DFT results

Sn:Hf0.5Zr0.5O2, monoclinic P21/c, with Sn on 6.25% of cation sites and uncompensated V_O on 1.56% of O sites (fully relaxed Hf15Zr15Sn2O63 supercell, one special quasi-random structure) was studied in HSE06 on r2SCAN+rVV10 geometries (remark: not checked against measurements), where its highest occupied state relative to that of the ferroelectric Pca2_1 phase (anion alignment) equals 0.07 eV and its CBO with respect to the polar Pca21 phase, aligned at the anions equals -0.02 eV. antipolar Hf0.5Zr0.5O2 (orthorhombic, Pbca, No. 61) with cation-site occupancies of 6.25% La and 6.25% Al and a compensating O-site vacancy fraction of 3.12% (fully relaxed Hf14Zr14La2Al2O62 supercell, one special quasi-random structure) was studied in HSE06 on r2SCAN+rVV10 geometries (remark: not checked against measurements; the polar phase is strongly distorted), where its highest occupied state relative to that of the ferroelectric Pca2_1 phase (anion alignment) equals -0.02 eV and its CBO with respect to the polar Pca21 phase, aligned at the anions equals 0.10 eV. t-phase HfO2 (space group P42/nmc) with 6.25 cation% La and 3.12 cation% Mo (fully relaxed Hf29La2MoO64 supercell, one special quasi-random structure) was studied in HSE06 on r2SCAN+rVV10 geometries (remark: not checked against measurements; the tetragonal cell is distorted, and is tetragonal only on average), where its highest occupied state relative to that of the ferroelectric Pca2_1 phase (anion alignment) equals 0.00 eV and its CBO with respect to the polar Pca21 phase, aligned at the anions equals 0.29 eV. nonpolar orthorhombic Pbcn HfO2 co-doped with 12.5% La on the cation sublattice and 6.25% F on the anion sublattice (fully relaxed Hf28La4O60F4 supercell, one special quasi-random structure) was studied in HSE06 on r2SCAN+rVV10 geometries (remark: not checked against measurements), where its highest occupied state relative to that of the ferroelectric Pca2_1 phase (anion alignment) equals -0.26 eV and its CBO with respect to the polar Pca21 phase, aligned at the anions equals 0.26 eV. Within HSE06 on r2SCAN+rVV10 geometries, nonpolar orthorhombic Pbcn HfO2 co-doped with 6.25% La on the cation sublattice and 3.12% F on the anion sublattice (fully relaxed Hf30La2O62F2 supercell, one special quasi-random structure) (remark: not checked against measurements) is found to have a highest occupied state relative to that of the ferroelectric Pca2_1 phase (anion alignment) of -0.30 eV and a CBO with respect to the polar Pca21 phase, aligned at the anions of 0.16 eV. tetragonal (P42/nmc) ZrO2 with Sc on 6.25% of the cation sites, compensating vacancies on 1.56% of the O sites and uncompensated vacancies on 1.56% of the O sites (stress-free, one quasi-random Zr30Sc2O62 cell) was studied in HSE06 on r2SCAN+rVV10 geometries (remark: not checked against measurements), where its highest occupied state relative to that of the ferroelectric Pca2_1 phase (anion alignment) equals 0.49 eV and its CBO with respect to the polar Pca21 phase, aligned at the anions equals 0.37 eV. HfO2:In,Nb (6.25 and 6.25 cat%, respectively) in the monoclinic P21/c phase (fully relaxed Hf28In2Nb2O64 supercell, one special quasi-random structure) was studied in HSE06 on r2SCAN+rVV10 geometries (remark: not checked against measurements), where its highest occupied state relative to that of the ferroelectric Pca2_1 phase (anion alignment) equals 0.03 eV and its CBO with respect to the polar Pca21 phase, aligned at the anions equals -0.06 eV. Al,Sc-codoped m-ZrO2 (P21/c), 3.12% Al and 3.12% Sc per cation site, compensating V_O on 1.56% of O sites (fully relaxed Zr30AlScO63 supercell, one special quasi-random structure) was studied in HSE06 on r2SCAN+rVV10 geometries (remark: not checked against measurements), where its highest occupied state relative to that of the ferroelectric Pca2_1 phase (anion alignment) equals -0.01 eV and its CBO with respect to the polar Pca21 phase, aligned at the anions equals 0.09 eV. tetragonal (P42/nmc) Hf0.25Zr0.75O2 doped with 6.25 at.% Ce (cation basis) (fully relaxed Zr23Hf7Ce2O64 supercell, one special quasi-random structure) was studied in HSE06 on r2SCAN+rVV10 geometries (remark: not checked against measurements), where its highest occupied state relative to that of the ferroelectric Pca2_1 phase (anion alignment) equals -0.19 eV and its CBO with respect to the polar Pca21 phase, aligned at the anions equals 0.10 eV. Within HSE06 on r2SCAN+rVV10 geometries, t-phase ZrO2 (space group P42/nmc) with 3.12 cation% Y and 3.12 cation% Nb (fully relaxed Zr30YNbO64 supercell, one special quasi-random structure) (remark: not checked against measurements) is found to have a highest occupied state relative to that of the ferroelectric Pca2_1 phase (anion alignment) of -0.19 eV and a CBO with respect to the polar Pca21 phase, aligned at the anions of 0.13 eV. t-phase HfO2 (space group P42/nmc) with 6.25 cation% Sc and 6.25 cation% Ta (fully relaxed Hf28Sc2Ta2O64 supercell, one special quasi-random structure) was studied in HSE06 on r2SCAN+rVV10 geometries (remark: not checked against measurements), where its highest occupied state relative to that of the ferroelectric Pca2_1 phase (anion alignment) equals -0.14 eV and its CBO with respect to the polar Pca21 phase, aligned at the anions equals 0.03 eV. Within HSE06 on r2SCAN+rVV10 geometries, vacancy-compensated Co-doped HfO2 (monoclinic, P21/c) with 9.38% Co on cation sites and 4.69% vacancies on O sites (fully relaxed Hf29Co3O61 supercell, one special quasi-random structure) (remark: not checked against measurements) is found to have a highest occupied state relative to that of the ferroelectric Pca2_1 phase (anion alignment) of -0.22 eV and a CBO with respect to the polar Pca21 phase, aligned at the anions of 0.24 eV. nonpolar orthorhombic Pbcn HfO2 co-doped with 6.25% Al on the cation sublattice and 3.12% F on the anion sublattice (fully relaxed Hf30Al2O62F2 supercell, one special quasi-random structure) was studied in HSE06 on r2SCAN+rVV10 geometries (remark: not checked against measurements), where its highest occupied state relative to that of the ferroelectric Pca2_1 phase (anion alignment) equals -0.28 eV and its CBO with respect to the polar Pca21 phase, aligned at the anions equals 0.01 eV. Within HSE06 on r2SCAN+rVV10 geometries, tetragonal (P42/nmc) ZrO2 doped with 3.12 at.% C (cation basis) (fully relaxed Zr31CO64 supercell, one special quasi-random structure) (remark: not checked against measurements) is found to have a highest occupied state relative to that of the ferroelectric Pca2_1 phase (anion alignment) of -0.11 eV and a CBO with respect to the polar Pca21 phase, aligned at the anions of 0.26 eV. Within HSE06 on r2SCAN+rVV10 geometries, antipolar orthorhombic (Pbca) Hf0.5Zr0.5O2 with S on 3.12% of the anion sites (fully relaxed Hf16Zr16O62S2 supercell, one special quasi-random structure) (remark: not checked against measurements) is found to have a highest occupied state relative to that of the ferroelectric Pca2_1 phase (anion alignment) of -0.83 eV and a CBO with respect to the polar Pca21 phase, aligned at the anions of -0.21 eV. Within HSE06 on r2SCAN+rVV10 geometries, antipolar orthorhombic (Pbca) ZrO2 with Ce on 12.5% of the cation sites, with the dopants filling adjacent cation planes in turn, normal to the polar phase's b axis (stress-free, Zr28Ce4O64 cell) (remark: not checked against measurements) is found to have a highest occupied state relative to that of the ferroelectric Pca2_1 phase (anion alignment) of -0.11 eV and a CBO with respect to the polar Pca21 phase, aligned at the anions of 0.02 eV. Within HSE06 on r2SCAN+rVV10 geometries, non-polar orthorhombic HfO2 (space group Pbcn) co-doped with 12.5 cat.% Y and 12.5 cat.% Ta (fully relaxed Hf24Y4Ta4O64 supercell, one special quasi-random structure) (remark: not checked against measurements) is found to have a highest occupied state relative to that of the ferroelectric Pca2_1 phase (anion alignment) of -0.34 eV and a CBO with respect to the polar Pca21 phase, aligned at the anions of 0.28 eV. Ga,Sc-codoped m-Hf0.5Zr0.5O2 (P21/c), 6.25% Ga and 6.25% Sc per cation site, compensating V_O on 3.12% of O sites (fully relaxed Hf14Zr14Ga2Sc2O62 supercell, one special quasi-random structure) was studied in HSE06 on r2SCAN+rVV10 geometries (remark: not checked against measurements; a more distorted form of the stress-free polar phase is lower), where its highest occupied state relative to that of the ferroelectric Pca2_1 phase (anion alignment) equals -0.01 eV and its CBO with respect to the polar Pca21 phase, aligned at the anions equals -0.03 eV. Within HSE06 on r2SCAN+rVV10 geometries, ZrO2 + 3.12 at.% Pb (cation basis), orthorhombic Pbca, antipolar, with 1.56% of O sites empty to balance the dopant charge (fully relaxed Zr31PbO63 supercell, one special quasi-random structure) (remark: not checked against measurements) is found to have a highest occupied state relative to that of the ferroelectric Pca2_1 phase (anion alignment) of 0.01 eV and a CBO with respect to the polar Pca21 phase, aligned at the anions of 0.01 eV. Within HSE06 on r2SCAN+rVV10 geometries, vacancy-compensated Er-doped Hf0.5Zr0.5O2 (monoclinic, P21/c) with 6.25% Er on cation sites and 1.56% vacancies on O sites (fully relaxed Hf15Zr15Er2O63 supercell, one special quasi-random structure) (remark: not checked against measurements; 4f levels left out) is found to have a highest occupied state relative to that of the ferroelectric Pca2_1 phase (anion alignment) of 0.04 eV and a CBO with respect to the polar Pca21 phase, aligned at the anions of 0.37 eV. Within HSE06 on r2SCAN+rVV10 geometries, t-phase HfO2 (space group P42/nmc) with 3.12 cation% In and 3.12 cation% Nb (fully relaxed Hf30InNbO64 supercell, one special quasi-random structure) (remark: not checked against measurements) is found to have a highest occupied state relative to that of the ferroelectric Pca2_1 phase (anion alignment) of -0.13 eV and a CBO with respect to the polar Pca21 phase, aligned at the anions of 0.17 eV. Within HSE06 on r2SCAN+rVV10 geometries, W-doped nonpolar orthorhombic HfO2 (Pbcn) with 12.5% W and 6.25% compensating vacancies, both as fractions of the cation sites (fully relaxed Hf26W4O64 supercell, one special quasi-random structure) (remark: not checked against measurements) is found to have a highest occupied state relative to that of the ferroelectric Pca2_1 phase (anion alignment) of -0.26 eV and a CBO with respect to the polar Pca21 phase, aligned at the anions of 0.01 eV. tetragonal (P42/nmc) Hf0.5Zr0.5O2 doped with 12.5 at.% Te (cation basis) (fully relaxed Hf14Zr14Te4O64 supercell, one special quasi-random structure) was studied in HSE06 on r2SCAN+rVV10 geometries (remark: not checked against measurements; the tetragonal cell is distorted, and is tetragonal only on average), where its highest occupied state relative to that of the ferroelectric Pca2_1 phase (anion alignment) equals -0.33 eV and its CBO with respect to the polar Pca21 phase, aligned at the anions equals -0.20 eV. Gd,Ge-codoped t-ZrO2 (P42/nmc) with 12.5% Gd and 6.25% Ge on the cation sublattice and 3.12% of O sites vacant for charge compensation (fully relaxed Zr26Gd4Ge2O62 supercell, one special quasi-random structure) was studied in HSE06 on r2SCAN+rVV10 geometries (remark: not checked against measurements; the polar phase is strongly distorted; 4f levels left out), where its highest occupied state relative to that of the ferroelectric Pca2_1 phase (anion alignment) equals 0.02 eV and its CBO with respect to the polar Pca21 phase, aligned at the anions equals 0.11 eV.